crystal; system; theory; shortest Ta-Rh contact [Å]; net Bader charge of the Ta solute atom [e]; expansion normal to the boundary relative to the clean boundary [Å]
Ta solute at the Rh Σ5(210)[001] STGB (fcc); substitutional at Rh site, 3.1 solute atoms/nm²; DFT-r2SCAN; 2.59; 1.60; 0.06